Rb3InP2 [P-1] was studied in hybrid DFT (HSE06), where its calculated least direct gap equals 1.15 eV and its calculated band gap with spin-orbit coupling equals 1.15 eV.